Computed values

hexagonal close-packed Ru; PBEsol+DMFT; long-time d-shell moment in the paramagnet (maximum over sites): 0.065 μB; largest equal-time local magnetic moment of any d shell: 1.585 μB; QP mass enhancement: 1.186
tetragonal ScTiN2 in P4/mmm; r2SCAN meta-GGA; formation enthalpy: -2.06 eV per atom